Computed values

formula & space group & case & functional & calculated VBM–CBM gap [eV] \\
\hline
Mo$_{3}$N$_{6}$Nb$_{2}$Ti & P3m1, no. 156 & sheared by +2.25% between the [11$\bar{2}$0] and [1$\bar{1}$00] axes & PBEsol & 0.00 \\
BrClO$_{6}$Rb$_{2}$ & Cm, no. 8 & - & PBE0@PBE & 6.25 \\